DFT results

formula & symmetry & functional & result & measured \\
\hline
cesium erbium zinc selenide CsErZnSe₃ & Cmcm & HSEsol & volumetric mass density 5.76 g/cm^3; formation energy with respect to competing phases -31 meV atom⁻¹ & density = 5.66 g/cm³ (orthorhombic, 153 K, calculated from lattice parameters) \\
Ga1 O6 Sb1 Sr2 & I4/m & r2SCAN meta-GGA & volumetric mass density 6.28 g/cm^3; formation energy with respect to competing phases -12 meV atom⁻¹; crystal binding energy relative to isolated atoms 5.04 eV/atom & density = 6.22 g/cm³ (tetragonal) \\
In3AsP2 & Imm2 & r2SCAN meta-GGA & volumetric mass density 5.00 g/cm^3; formation energy with respect to competing phases 3 meV atom⁻¹; crystal binding energy relative to isolated atoms 3.18 eV/atom & - \\
Sc3N2S & P63/mmc & r2SCAN+rVV10 & volumetric mass density 4.08 g/cm^3; formation energy with respect to competing phases 20 meV atom⁻¹; crystal binding energy relative to isolated atoms 6.42 eV/atom; Fermi-level density of states 0.21 per eV per atom & - \\
HoPdGa & Pnma & DFT (PBEsol) & volumetric mass density 10.09 g/cm^3; Fermi-level density of states 0.54 per eV per atom & - \\
3R-niobium disulfide & R3m & r2SCAN+rVV10 & volumetric mass density 4.40 g/cm^3; formation energy with respect to competing phases 0 meV atom⁻¹ & density = 4.4 g/cm³ (rhombohedral, 298 K) \\
nickel aluminum telluride Ni₆AlTe₂ & I4mm & r2SCAN+rVV10 & volumetric mass density 8.27 g/cm^3; formation energy with respect to competing phases 41 meV atom⁻¹; crystal binding energy relative to isolated atoms 4.51 eV/atom; Fermi-level density of states 0.50 per eV per atom & - \\
Sc-Ag-Al compound Sc₂AgAl & Fm3̄m & r2SCAN meta-GGA & volumetric mass density 4.67 g/cm^3; formation energy with respect to competing phases 6 meV atom⁻¹; Fermi-level density of states 0.58 per eV per atom & - \\
ordered VW₀.₅Mo₀.₅ & F4̄3m & r2SCAN meta-GGA & volumetric mass density 10.95 g/cm^3; formation energy with respect to competing phases 18 meV atom⁻¹; crystal binding energy relative to isolated atoms 5.83 eV/atom; Fermi-level density of states 0.89 per eV per atom & - \\
Sr2La2O5 & Cmce & r2SCAN meta-GGA & volumetric mass density 6.17 g/cm^3; formation energy with respect to competing phases 60 meV atom⁻¹; crystal binding energy relative to isolated atoms 6.16 eV/atom & - \\
strontium rhodium boride Sr₃Rh₈B₆ & Fmmm & r2SCAN meta-GGA & volumetric mass density 8.04 g/cm^3; formation energy with respect to competing phases -2 meV atom⁻¹; crystal binding energy relative to isolated atoms 5.68 eV/atom; Fermi-level density of states 0.27 per eV per atom & - \\
neodymium magnesium oxide Nd₃MgO & Pm3̄m & r2SCAN+rVV10 & volumetric mass density 6.29 g/cm^3; formation energy with respect to competing phases -51 meV atom⁻¹; Fermi-level density of states 0.60 per eV per atom & - \\
Hf-Ni-Bi compound HfNiBi & F4̄3m & r2SCAN+rVV10 & volumetric mass density 12.51 g/cm^3; formation energy with respect to competing phases 142 meV atom⁻¹; crystal binding energy relative to isolated atoms 4.97 eV/atom; Fermi-level density of states 0.55 per eV per atom & - \\
strontium yttrium tantalate & I4/m & r2SCAN meta-GGA & volumetric mass density 6.36 g/cm^3; formation energy with respect to competing phases 16 meV atom⁻¹; crystal binding energy relative to isolated atoms 6.73 eV/atom & - \\
Hf-Pt-Au compound HfPtAu & P4/nmm & r2SCAN meta-GGA & volumetric mass density 17.77 g/cm^3; formation energy with respect to competing phases -40 meV atom⁻¹; crystal binding energy relative to isolated atoms 6.13 eV/atom; Fermi-level density of states 0.29 per eV per atom & - \\
pyrochlore Ho₂Mn₂O₇ & - & r2SCAN+U & volumetric mass density 7.61 g/cm^3; formation energy with respect to competing phases -49 meV atom⁻¹ & - \\
FeSi & Pm-3m & r2SCAN meta-GGA & volumetric mass density 6.87 g/cm^3; formation energy with respect to competing phases 7 meV atom⁻¹; crystal binding energy relative to isolated atoms 4.94 eV/atom; Fermi-level density of states 0.13 per eV per atom & FeSi (cubic, P213): density = 6.1 g/cm³ (298 K) \\
calcium ruthenium nitride Ca₄RuN₄ & P1̄ & r2SCAN meta-GGA & volumetric mass density 3.86 g/cm^3; formation energy with respect to competing phases 95 meV atom⁻¹; crystal binding energy relative to isolated atoms 4.53 eV/atom & - \\
lead-tin yellow type I (Pb₂SnO₄) & P4₂/mbc & r2SCAN+rVV10 & volumetric mass density 8.23 g/cm^3; formation energy with respect to competing phases -18 meV atom⁻¹; crystal binding energy relative to isolated atoms 4.59 eV/atom & - \\
Sb1 Se6 Te2 & P3̄1m & r2SCAN+rVV10 & volumetric mass density 5.80 g/cm^3; formation energy with respect to competing phases 32 meV atom⁻¹; crystal binding energy relative to isolated atoms 2.73 eV/atom; Fermi-level density of states 0.37 per eV per atom & - \\
lithium tin phosphide LiSnP & P6₃mc & r2SCAN meta-GGA & volumetric mass density 3.59 g/cm^3; formation energy with respect to competing phases 41 meV atom⁻¹; crystal binding energy relative to isolated atoms 3.12 eV/atom & - \\
titanium phosphide & P6₃/mmc & r2SCAN meta-GGA & volumetric mass density 4.23 g/cm^3; formation energy with respect to competing phases -178 meV atom⁻¹; crystal binding energy relative to isolated atoms 5.35 eV/atom; Fermi-level density of states 0.39 per eV per atom & density = 4.27 g/cm³ (hexagonal, theoretical density) \\
MgMoN2 & P63/mmc & r2SCAN meta-GGA & volumetric mass density 6.38 g/cm^3; formation energy with respect to competing phases -217 meV atom⁻¹; crystal binding energy relative to isolated atoms 5.30 eV/atom & - \\
Cu2 Se3 Si1 Te1 Zn1 & Cm & r2SCAN meta-GGA & volumetric mass density 5.42 g/cm^3; formation energy with respect to competing phases 30 meV atom⁻¹; crystal binding energy relative to isolated atoms 3.38 eV/atom & - \\